First-principles data

According to r2SCAN, the (103) surface of La5Bi4Se in Immm has a surface energy per unit area of 0.65 J/m^2.
According to r2SCAN, the (201) surface of tetragonal ordered Ba$_{0.5}$Sr$_{0.5}$MoO$_{3}$ in P4/mmm, no. 123 has a surface energy per unit area of 1.38 J/m^2.
At the r2SCAN level, the (103) surface of tetragonal Ba2 Ga7 Pd1 in P4mm, no. 99 shows a surface energy per unit area of 0.80 J/m^2.
At the r2SCAN level, the (10-10) surface of hexagonal Ge2 Mn6 Sm1 Sn4 in P6/mmm, no. 191 shows a surface energy per unit area of 0.98 J/m^2.
According to r2SCAN, the (20-21) surface of hexagonal Ge2 In1 Ni3 in P6/mmm, no. 191 (spin-paired calculation) has a surface energy per unit area of 1.34 J/m^2.
At the r2SCAN level, the (210) surface of CsCl-type PdBe shows a surface energy per unit area of 1.91 J/m^2.
According to r2SCAN, the (11-23) surface of SrSn3Se4 in R3m has a surface energy per unit area of 0.29 J/m^2.
At the r2SCAN level, the (110) surface of AgCd2GaS4 in Pmn21 shows a surface energy per unit area of 0.35 J/m^2.
At the PBEsol level, the (201) surface of LaPdSn in Pnma shows a surface energy per unit area of 1.08 J/m^2.
At the r2SCAN level, the (10-1) surface of monoclinic Be2 La2 O5 in C2/c, no. 15 shows a surface energy per unit area of 1.28 J/m^2.
At the r2SCAN level, the (110) surface of tetragonal Cu1 In1 Mg4 in I422, no. 97 shows a surface energy per unit area of 0.69 J/m^2.
According to r²SCAN+rVV10, the (11-23) surface of HgCd4S5 in R3m has a surface energy per unit area of 0.61 J/m^2.
According to r2SCAN, the (112) surface of tetragonal B1 Nd2 Pd4 Rh2 in P4/mmm, no. 123 has a surface energy per unit area of 1.60 J/m^2.
At the r2SCAN level, the (201) surface of orthorhombic Al1 Tb2 in Pnma, no. 62 shows a surface energy per unit area of 1.23 J/m^2.
According to r²SCAN+rVV10, the (310) surface of HCl phase III has a surface energy per unit area of 0.10 J/m^2.
At the r2SCAN level, the (211) surface of Co4Ga3Ge in Im-3m shows a surface energy per unit area of 1.57 J/m^2.